Within DFT-PBEsol, GaBiS3 (space group R3c, no. 161) (under an applied pressure of 0.5 GPa) is found to have an average volume per atom of 21.7 Å^3/atom.

Within DFT-PBEsol, Nb4Hf3C3N4 (space group Cm, no. 8) (-1% uniaxial deformation along [010]) is found to have an average volume per atom of 11.1 Å^3/atom.